Computed values

r2SCAN gives Ca on Ga's site next to Li on Ga's site in wurtzite GaN (P63mc) (charge -2, Cs symmetry, local vibrational mode: the 5th highest of 5 found about its light atoms, in a phonon gap) (remark: the defect has a further local mode, which wasn't calculated; further local modes may be missing) a mode kinetic energy fraction on the defect Li of 0.44, a normalized kinetic energy distribution (KED) weight in the mode for a neighboring N atom 2.04 Å away from the defect's Li of 0.14, a normalized kinetic energy distribution (KED) weight in the mode for a neighboring N atom 2.02 Å away from the defect's Li of 0.11, a kinetic energy distribution (KED) fraction for one gallium atom in the vicinity of the defect of 0.06, a kinetic energy distribution (KED) fraction for one calcium atom in the vicinity of the defect of 0.02 and a tilt of the defect Li atom's oscillation direction away from the c-axis of 24 °.